{"compound": "monoclinic (P21/c) HfO2 with Dy on 6.25% of the cation sites and compensating vacancies on 1.56% of the O sites", "system": "stress-free, one quasi-random Hf30Dy2O63 cell", "method": "r²SCAN+rVV10", "mean Born effective charge of Dy [e]": 3.90, "mean Born effective charge of Hf [e]": 5.10, "mean Born effective charge of O [e]": -2.55}